tetragonal diiron boride, under 8 GPa
functional: r²SCAN
ΔV/V: -3.061 %

F (fluorine) (R-3m), under 4 GPa
functional: HSE06+D3
remark: doubtful: two programs disagree under rVV10
ΔV/V: -24.13 %